Simulation summary

## orthorhombic ordered In₀.₅Ga₀.₅P₀.₇₅Sb₀.₂₅ [Amm2]
MN15-L results
remark: doubtful: the gap is so narrow that the bands may be crossed or inverted
calculated Eg (direct): 0.134 eV

## hexagonal ScAl₂N₃ [P6̄m2], +1.5% [11̄00] uniaxial strain
PBEsol results
V/N: 11.1 Å3/atom

## hexagonal BaHOI [P6₃mc], under an applied pressure of 1.5 GPa
r2SCANh results
calculated bandgap energy: 5.15 eV

## orthorhombic ordered Hf₀.₅Zr₀.₅B₂ [Immm]
r²SCAN results
crystallographic density Dx: 8.589 g/cc
average nearest-neighbour interatomic distance: 2.056 Å
unit-cell parameter a: 3.151 Å
b-axis lattice constant: 5.460 Å
unit-cell parameter c: 7.032 Å
average nearest-neighbor distance at the 12-coordinate Zr site: 2.531 Å

## monoclinic TaWMoP₃ [Cm]
PBEsol results
E_form: -0.75 eV/atom

## trigonal Cd₅MgSe₃Te₃ [P3m1]
r²SCAN results
remark: without LO-TO splitting
highest-frequency Γ mode without LO–TO splitting: 303 cm-1

## Nb2N [Pnnm]
r²SCAN results
DOS near EF (about ±0.2 eV): 0.454 states/eV per atom
Drude plasma energy ħω_p averaged over directions: 5.216 eV
direction-averaged resistivity scaling figure of merit (ρ0λ): 10.51 10⁻¹⁶ Ω m²

## rhombohedral ordered GaAs₀.₈Sb₀.₂ [R3m]
PBEsol results
second-order elastic constant C44: 34.81 GPa
VRH Poisson's ratio: 0.251
HV (empirical estimate): 5.771 GPa
polycrystalline P-wave velocity: 4.630 km/s
polycrystalline transverse sound velocity: 2.668 km/s
Debye temperature from elastic wave velocities: 306.6 K

## cubic ScPdNi₄ [F4̄3m], -1.5% [110] uniaxial strain
r²SCAN results
lowest zone-center optical phonon frequency (negative if imaginary): 126.6 cm-1

## tetragonal Mg₄CuGa [I422]
PBEsol results
remark: without LO-TO splitting
highest-frequency Γ mode without LO–TO splitting: 266 cm-1

## rhombohedral Co₃RuGeSi₃ [R3]
PET-OMat-S (machine-learned potential) results
VRH shear modulus G: 93.73 GPa
isotropic Young's modulus in the Voigt–Reuss–Hill (VRH) scheme: 242.6 GPa
second-order elastic constant C11: 316.2 GPa
second-order elastic constant C12: 129.7 GPa
second-order elastic constant C13: 132.7 GPa
second-order elastic constant C33: 344.7 GPa

## LaPdPt4 [Cmmm]
rev-vdW-DF2 results
remark: doubtful: it includes the strain energy of another functional's geometry
E_form: -0.71 eV/atom